Task: estimate the PET-OMat-S (machine-learned potential) result for a substitutional vanadium impurity at the Mo site (site 3 of 3) in TiMoN<sub>2</sub> (C2/m) (site fraction 1/8).
Answer: energy of substitution -1.22 eV

Q: What does r2SCAN meta-GGA give for a substitutional Se impurity at the P site in SrCuP (P6<sub>3</sub>/mmc) (site fraction 1/8)?
A: The energy of substitution is -0.19 eV.

Task: estimate the DFT (PBEsol) result for a substitutional Hf impurity at the Ti site in TiO<sub>2</sub> (titania) (I4/m) (site fraction 1/12) (remark: doubtful).
Answer: energy of substitution -0.77 eV

Q: What does PBE+D3(BJ) give for Cl substituting for Se (site 2 of 6) in TaNbSSe3 (P3m1) (1 in 18)?
A: The energy of substitution is -0.81 eV.

Q: What does PBE+D4 give for a substitutional C impurity at the N site in Ga<sub>2</sub>NP (P-4m2) (site fraction 1/8) (remark: doubtful: it includes the strain energy of another functional's geometry)?
A: The energy of substitution is 2.13 eV.

Q: What does r2SCAN meta-GGA give for As substituting for Te in SnTe2 (Pa-3) (1 in 16) (remark: doubtful: it includes the strain energy of another functional's geometry)?
A: The energy of substitution is 0.11 eV.

Task: estimate the revPBE result for In substituting for Cd (site 4 of 4) in MgCd4ZnTe6 (Cm) (1 in 12) (remark: doubtful: it includes the strain energy of another functional's geometry).
Answer: energy of substitution 0.62 eV

Q: What does PET-OMat-S (machine-learned potential) give for a substitutional Bi impurity at the Te site in SnPb<sub>3</sub>TeSe<sub>3</sub> (Cm) (site fraction 1/4)?
A: The energy of substitution is 1.23 eV.

Task: estimate the PET-OMat-S+D3(BJ) (machine-learned potential) result for a substitutional In impurity at the Sn site in vacancy-ordered double perovskite rubidium hexabromostannate(IV) (site fraction 1/4).
Answer: energy of substitution 0.67 eV

Q: What does DFT (PBE) give for a substitutional Ga impurity at the Al site (next to 1 As and 3 P) in Al<sub>2</sub>PAs (Cm) (-3.6% biaxial strain in the (11-20) plane (cubic {110}), 1 in 18 substituted) (remark: doubtful: it includes the strain energy of another functional's geometry)?
A: The energy of substitution is 0.46 eV.

Task: estimate the DFT-LDA result for a substitutional Sb impurity at the Pb site (site 2 of 2) in Pb<sub>2</sub>ZrTiO<sub>6</sub> (lead zirconate titanate 50/50) (P4mm) (site fraction 1/6) (remark: doubtful: it includes the strain energy of another functional's geometry).
Answer: energy of substitution 1.49 eV

Q: What does DFT (PBE) give for V substituting for W in TaW2Mo2N5 (P-6m2) (1 in 8)?
A: The energy of substitution is -2.57 eV.

Task: estimate the r2SCAN meta-GGA result for a substitutional C impurity at the N site in Al<sub>2</sub>NP (R-3m) (site fraction 1/7) (remark: doubtful: it includes the strain energy of another functional's geometry).
Answer: energy of substitution 0.71 eV

Q: What does PET-OMAD-S (machine-learned potential) give for a substitutional Cl impurity at the S site (site 2 of 3) in 6H-zinc(II) sulfide (site fraction 1/18)?
A: The energy of substitution is 0.86 eV.

Q: What does DFT (PBEsol) give for a substitutional Sn impurity at the Al site in CoNi<sub>3</sub>Al<sub>4</sub> (Im-3m) (site fraction 1/16)?
A: The energy of substitution is 1.53 eV.

Q: What does DFT (PBE) give for Sn substituting for Sb in Nb6BiSb (Pm-3) (1 in 4) (remark: doubtful: it includes the strain energy of another functional's geometry)?
A: The energy of substitution is 0.38 eV.